When tetragonal Ir4CoPtNi2 (space group #115) (superlattice period 1 + 1) is calculated with r²SCAN+rVV10, the formation energy is 0.06 eV per atom.

We ran DFT-HSE06 on tetragonal TlAgS (space group #129) and found that its formation energy is -0.24 eV per atom. Experiment gives TlAgS (phase not stated) a formation enthalpy of -73.3 kJ/mol, or -0.253 eV/atom (298 K, EMF).

When monoclinic Pb3SeSI2 (space group #8) (superlattice period 1 + 1) is calculated with DFT-PBEsol, the hole mass (harmonic mean over directions) is 0.388 m_e.

When TiIr2Cu (space group P4/mmm) is calculated with DFT-r2SCAN, the formation energy is -0.57 eV per atom.

When orthorhombic Co2ZrSiGe (space group #65) (superlattice period 1 + 1) is calculated with DFT-r2SCAN, the density is 7.443 g/cm³, the mean distance to the nearest neighbour is 2.379 Å, the lattice constant a is 5.311 Å, the lattice constant b is 9.775 Å, the lattice constant c is 5.326 Å and the mean distance from Si to its 5 nearest neighbours is 2.262 Å.

When orthorhombic Ba4Sr6PdPt (space group #47) (superlattice period 1 + 1) is calculated with DFT-PBEsol, the formation energy is -0.25 eV per atom.

When zeta-Ta4C3 (space group #166) is calculated with DFT (LDA) (remark: doubtful: it includes the strain energy of another functional's geometry), the formation energy is -0.73 eV per atom.

We ran PET-OMat-S (machine-learned potential) on hexagonal HfNiGe (space group #187) and found that its bulk modulus is 148 GPa.

We ran PET-OMAD-S (machine-learned potential) on orthorhombic MgHfZrIn (space group #51) (superlattice period 1 + 1) and found that its bulk modulus is 83 GPa.

We ran PBEsol+DMFT on rhombohedral TiNi2Al2 (space group #160) and found that its largest lasting moment of a d shell in the paramagnet is 0.184 μB, its largest instantaneous moment of a d shell is 1.663 μB and its mass enhancement of the quasiparticles is 1.222.

When tetragonal FeRhPt (space group #107) is calculated with DFT (LDA) (remark: not the ground state), the magnetic moment is 0.85 μB per atom.

We ran DFT-r2SCAN on PtAlIn (space group P4/mmm) (2 + 2 superlattice) and found that its volume is 19.5 Å³ per atom.

We ran MACE-MPA-0 (machine-learned potential) on BaAg2SbAs (space group I4mm) (1 + 1 superlattice) and found that its formation energy is -0.50 eV per atom.

We ran vdW-DF-cx on trigonal MgLuAu2Zn2 (space group #164) and found that its calculated band gap is 0.00 eV.

We ran DFT-HSE06 on tetragonal HfGeO4 (space group #141) and found that its electron effective mass is 0.47 electron masses.

When orthorhombic Hg2Ge2SeS (space group #25) (superlattice period 1 + 1) is calculated with DFT (LDA) (remark: doubtful: it includes the strain energy of another functional's geometry), the formation energy is -0.13 eV per atom.

We ran HISS on tetragonal Fe2Co4ZnSi (space group #123) (superlattice period 1 + 1) and found that its magnetic moment is 1.38 μB per atom.

We ran RPA@r²SCAN on trigonal NbMo2 (space group #164) and found that its formation energy is -0.09 eV per atom.

We ran DFT-PBEsol on tetragonal HfCrCu6 (space group #123) (superlattice period 1 + 1) and found that its spin polarisation near the Fermi level is -4.02 %.

When tetragonal Cu2AlFeS4 (space group #82) is calculated with N12-SX, the largest spin moment on one atom is 3.625 μB.

We ran DFT-HSE06 on orthorhombic Ag4Si2TeSSe4 (space group #26) (superlattice period 2 + 2) and found that its formation energy is -0.33 eV per atom.

When Ti2Ru3Bi2 (space group R3m) is calculated with DFT-r2SCAN, the volume is 17.8 Å³ per atom.

We ran DFT (LDA) on Ti8CoIr (space group P21/m) (2 + 2 superlattice) and found that its density of states within about 0.4 eV of the Fermi level is 1.319 states/eV per atom.

We ran DFT-r2SCAN on trigonal TiGaRuIr (space group #156) (superlattice period 3 + 3) and found that its formation energy is -0.77 eV per atom.